r²SCAN+D3(BJ) predicts that BiSbS3 [C2/m] has a formation energy of -0.38 eV/atom. DFT (r2SCAN) predicts that ZrGe2SiO8 [P2/m] has a formation energy of -2.39 eV/atom.